Simulation summary

the second transition state in the aqueous cleavage of the Ge-Ge bond of GeH(GeH3)2-GeH3 (a cluster model of germanium) by OH⁻ with N(CH3)4⁺ (3 further explicit waters, etchant at 1 mol/L, its parts already together, direct path with no adduct; at this point: H transfer) was studied in B3LYP-D4/C-PCM, where its d(Ge–Ge) for the bond to the leaving group equals 4.217 Å and its abs(ν_imag) equals 1362 cm^-1.
Within HISS, an As dangling bond (backed by one As, one Ga and one In) with added NH2 near the interface of Al2O3 on As-terminated In0.5Ga0.5As(001) (in the In0.5Ga0.5As layer, 1.3 Å from its lower arsenic-terminated (001) boundary with Al2O3 (interface 2)) (remark: one site in one model; the site was built around H, so may be tight; a lower structure may be missing; the passivant also bonds to other atoms; the defect moves or rebonds away from this site; its depth differs with its charge; not checked against measurements) is found to have an energy released on binding a free NH2 radical (positive if bound), charge -1 throughout of 1.99 eV.
Within binary-encounter-Bethe (BEB) theory on G0W0 levels//ωB97X-D3(BJ), gaseous c-C4F8O (name: octafluorotetrahydrofuran) (remark: not checked against measurements) is found to have a total electron-impact ionization cross section Q_ion(200 eV) of 14.7 Å², a total electron-impact ionization cross section Q_ion(500 eV) of 9.85 Å² and a total electron-impact ionization cross section Q_ion(1000 eV) of 6.31 Å².
Within r²SCAN+rVV10, tetragonal (P42/nmc) Hf0.5Zr0.5O2 co-doped with 12.5 at.% La and 6.25 at.% Mo (cation basis) (zero pressure, one Hf13Zr13La4Mo2O64 SQS) (remark: the tetragonal cell is distorted, and is tetragonal only on average) is found to have an effective coordination of Mo atoms of 4.5, a mean bond distance of Mo to its bonded neighbours of 1.835 Å, an effective coordination of O atoms of 3.0 and a mean bond distance of O to its bonded neighbours of 2.116 Å.